formula & space group & case & functional & remark & isotropic hyperfine interaction with the oxygen-17 nucleus [MHz] & ¹⁷O anisotropic hfi parameter (A∥ − a)/2 [MHz] & electric quadrupole interaction constant eQV_zz/h of O-17 [MHz] & spin density integrated over the atom's Voronoi cell [electrons] \\
\hline
o-hafnium oxide & Pca2$_{1}$ & Zr$_{Hf}$–Ta$_{Hf}$ complex, charge -1, spin 1, about C1 symmetry, nucleus: O with 2 Hf at 2.11 to 2.15 Å, 1 Ta at 2.18 Å and 1 Zr at 2.24 Å, 2.18 Å from the atom with the most spin & DD-PBE0 on HSE06 geometries & the electron may be partly the host's own & 0.31 & 2.27 & -1.71 & 0.080 \\